Calculated properties

In$_{2}$SeS (space group No. 186), two-dimensional crystal, 2 layers
functional: PET-MAD-S 1.6+D3(BJ) (machine-learned potential)
cleavage energy: 0.31 J m⁻²

TiZrPTe2 (space group R3m), sheet, 1 layer
functional: PBE+D3(BJ)
cleavage energy: 0.64 J m⁻²

Ga$_{2}$SeS (space group No. 164), two-dimensional crystal, 2 layers
functional: PBE+D3(BJ)
cleavage energy: 0.32 J m⁻²

carbon (C) (space group No. 166), two-dimensional crystal, 4 layers
functional: rev-vdW-DF2
cleavage energy: 0.40 J m⁻²

Sn$_{3}$SSe$_{5}$ (space group No. 8), two-dimensional crystal, 1 layer
functional: r2SCAN+D3(BJ)
cleavage energy: 0.29 J m⁻²

PbSiAs2 (space group R3m), sheet, 2 layers
functional: PET-OMat-S+D3(BJ) (machine-learned potential)
cleavage energy: 0.25 J m⁻²

boron nitride (BN) (space group No. 42), two-dimensional crystal, 1 layer
functional: LDA
cleavage energy: 0.15 J m⁻²

orthorhombic germanium monosulfide (space group No. 62), two-dimensional crystal, 1 layer
functional: rev-vdW-DF2
cleavage energy: 0.51 J m⁻²

lead tin oxide (Pb$_{3}$SnO$_{4}$) (space group No. 25), two-dimensional crystal, 1 layer
functional: rev-vdW-DF2
cleavage energy: 0.34 J m⁻²

Sb4Se3Te3 (space group Cm), sheet, 2 layers
functional: r2SCAN+D3(BJ)
cleavage energy: 0.33 J m⁻²

GeS2 (space group P42/nmc), sheet, 2 layers
functional: PET-OMat-S+D3(BJ) (machine-learned potential)
cleavage energy: 0.34 J m⁻²

SnZnSe2 (space group R3m), sheet, 2 layers
functional: SevenNet-0+D3(BJ) (machine-learned potential)
cleavage energy: 0.35 J m⁻²

3R-tungsten disulfide (space group No. 160), two-dimensional crystal, 1 layer
functional: MACE-MPA-0+D3(BJ) (machine-learned potential)
cleavage energy: 0.54 J m⁻²

SnSSe (space group No. 12), two-dimensional crystal, 2 layers
functional: PET-MAD-S 1.6+D3(BJ) (machine-learned potential)
cleavage energy: 0.31 J m⁻²

3R-tantalum disulfide (space group No. 160), two-dimensional crystal, 1 layer
functional: optB88-vdW
cleavage energy: 0.45 J m⁻²

1T-tin disulfide, two-dimensional crystal, 4 layers
functional: SevenNet-0+D3(BJ) (machine-learned potential)
cleavage energy: 0.29 J m⁻²

platinum disulfide (PtS$_{2}$) (space group No. 164), two-dimensional crystal, 3 layers
functional: PET-OMat-S+D3(BJ) (machine-learned potential)
cleavage energy: 0.64 J m⁻²

titanium tin selenide (TiSnSe$_{4}$) (space group No. 10), two-dimensional crystal, 4 layers
functional: LDA
remark: doubtful: it includes the strain energy of another functional's geometry
cleavage energy: 0.25 J m⁻²

α-MoCl3 (space group C2/m), sheet, 2 layers
functional: rev-vdW-DF2
cleavage energy: 0.23 J m⁻²

manganese bismuth telluride (MnBi$_{2}$Te$_{4}$) (space group No. 166), two-dimensional crystal, 2 layers
functional: PET-OMat-S+D3(BJ) (machine-learned potential)
remark: not the ground state
cleavage energy: 0.41 J m⁻²

BiAsSeTe$_{2}$ (space group No. 160), two-dimensional crystal, 2 layers
functional: PBE+D3(BJ)
cleavage energy: 0.48 J m⁻²

beta-gallium(II) sulfide (space group No. 194), two-dimensional crystal, 3 layers
functional: PBE+D3(BJ)
cleavage energy: 0.29 J m⁻²

ScGeBiTe$_{4}$ (space group No. 160), two-dimensional crystal, 1 layer
functional: r2SCAN+rVV10
cleavage energy: 0.38 J m⁻²

rucklidgeite (PbBi$_{2}$Te$_{4}$), two-dimensional crystal, 2 layers
functional: rev-vdW-DF2
cleavage energy: 0.33 J m⁻²